Simulation summary

## β-Si<sub>3</sub>N<sub>4</sub>, Si<sub>N</sub>-Ti<sub>Si</sub>, charge 0, spin 1/2, on the N site with 3 Si at a mean 1.73 Å, about Cs symmetry, nucleus: Si with 3 N at 1.73 to 1.82 Å and 1 Ti at 2.32 Å, 2.32 Å from the atom with the most spin
HSE results
remark: the isotropic part lacks core polarization
principal ²⁹Si hyperfine value (smallest in size): 65.5 MHz
principal ²⁹Si hyperfine value (middle in size): 67.3 MHz
principal ²⁹Si hyperfine value (largest in size): 75.0 MHz

## 4H-SiC, Ge<sub>Si</sub>-O<sub>C</sub>, 4H polytype, charge +1, spin 1/2, on the hexagonal site of C and the quasi-cubic site of Si, about Cs symmetry, nucleus: Si with 4 C at 1.87 to 1.89 Å, 2.96 Å from the atom with the most spin, mean of 2 alike
HSE results
remark: the isotropic part lacks core polarization
principal ²⁹Si hyperfine value (smallest in size): -31.2 MHz
principal ²⁹Si hyperfine value (middle in size): -32.1 MHz
principal ²⁹Si hyperfine value (largest in size): -37.2 MHz

## tetragonal HfSiO<sub>4</sub> in I4<sub>1</sub>/amd, La<sub>Hf</sub>-H<sub>i</sub>, charge +1, spin 1/2, about C1 symmetry, nucleus: Si with 4 O at 1.61 to 1.66 Å, 2.83 Å from the atom with the most spin
HSE results
remark: the defect's images may have set the spin's place; the isotropic part lacks core polarization
principal ²⁹Si hyperfine value (smallest in size): 12.1 MHz
principal ²⁹Si hyperfine value (middle in size): 13.6 MHz
principal ²⁹Si hyperfine value (largest in size): 14.0 MHz

## Si-I, Cu<sub>i</sub> defect, charge 0, spin 1/2, about Td symmetry, nucleus: Si with 4 Si at 2.36 to 2.39 Å and 1 Cu at 2.42 Å, 2.42 Å from the atom with the most spin, mean of 4 alike
HSE results
remark: probably depends on the cell's size; the isotropic part lacks core polarization
principal ²⁹Si hyperfine value (smallest in size): -27.1 MHz
principal ²⁹Si hyperfine value (middle in size): -28.2 MHz
principal ²⁹Si hyperfine value (largest in size): -28.2 MHz